First-principles data

Q: What does r2SCAN give for the Sc-Si pair ($\mathrm{Sc_{Ga}}$–$\mathrm{Si_{Ga}}$) in wurtzite gallium nitride (charge +1, C1 symmetry, local vibrational mode: the highest of 7, mainly a stretch of N-Si)?
A: The squared amplitude of the normalised mass-weighted eigenvector on one N atom at a distance of 1.75 Å from the defect Si is 0.67, the mode kinetic energy fraction on the defect Si is 0.20 and the angle between the c axis and the displacement of the defect Si atom is 71 deg.

Task: estimate the r2SCAN result for the B-Cr pair ($\mathrm{B_{Si}}$–$\mathrm{Cr_{i}}$) in diamond cubic silicon (charge +1, Cs but nearly C3v symmetry, local vibrational mode: the highest of 2).
Answer: mode kinetic energy fraction on the defect B 0.88, fraction of the mode's kinetic energy on a Si atom 2.08 Å from the defect's B atom 0.09 and angular deviation from ⟨111⟩ of the motion of the boron atom in the defect 3 deg

Q: What does r2SCAN give for the Mg-Si pair ($\mathrm{Mg_{In}}$–$\mathrm{Si_{In}}$) in cubic indium oxide (charge 0, C1 symmetry, local vibrational mode: the 2nd highest of 6 found about its light atoms, mainly a stretch of O-Si) (remark: the structure may be metastable in r2SCAN; further local modes may be missing)?
A: The proportion of the vibrational mode's kinetic energy carried by an O neighbour 1.69 Å away from the Si of the defect (greater share of 2 such neighbours) is 0.53, the mode kinetic energy fraction on the defect Si is 0.20, the kinetic energy distribution (KED) fraction for the more weakly contributing of 2 O atoms located 1.69 Å from the defect Si is 0.17, the squared amplitude of the normalised mass-weighted eigenvector on one O atom at a distance of 1.67 Å from the defect Si is 0.04 and the angular deviation from ⟨110⟩ of the motion of the silicon atom in the defect is 12 deg.

Task: estimate the r2SCAN result for interstitial H in ZrSiO4 (I41/amd) (charge +1, C1 symmetry, local vibrational mode: the highest of 4, mainly a stretch of O-H).
Answer: mode kinetic energy fraction on the defect H 0.94, squared amplitude of the normalised mass-weighted eigenvector on one O atom at a distance of 1.00 Å from the defect H 0.06 and angle between the c axis and the displacement of the defect H atom 87 deg